Simulation summary

Q: What does HISS give for a Si dangling bond (backed by three C) with N in place of the Si near the interface of nitrided SiO2 on the polar faces of 4H-SiC (0.7 Å into the 4H-SiC from interface 1 (4H-SiC Si face (0001), SiO2 nitrided)) (remark: one site in one model; one charge is only metastable; the same calculation in HSE06 missed its lab check)?
A: The +2/+1 trap level above the valence band edge of 4H-SiC is -0.28 eV and the -1/-2 trap level above the valence band edge of 4H-SiC is 3.81 eV.